Calculated properties

Calculations on GeLaNi (P-6m2) with r2SCAN yield a resistivity times mean free path, ρλ (in the basal plane) of 10.65 10⁻¹⁶ Ω m² and a resistivity times mean free path, ρλ (along c) of 34.41 10⁻¹⁶ Ω m².
Calculations on Y2HfAs3 (P-3m1) with PBEsol yield a resistivity times mean free path, ρλ (in the basal plane) of 19.32 10⁻¹⁶ Ω m², a resistivity times mean free path, ρλ (along c) of 37.30 10⁻¹⁶ Ω m², a Poisson's ratio (Hill average) of 0.237, a longitudinal speed of sound in a polycrystal of 4.997 km/s, a transverse speed of sound in a polycrystal of 2.935 km/s and an elastic Debye temperature of 345.7 K.